First-principles data

At the r2SCAN+D3(BJ) level, Cu<sub>7</sub>AgS<sub>4</sub> (copper silver sulfide) in Cm, no. 8 (remark: doubtful: the cell and its end members may not have kept one structure) shows a mixing energy relative to Cu<sub>2</sub>S and Ag<sub>2</sub>S in the C2/m structure of 19.41 meV per atom.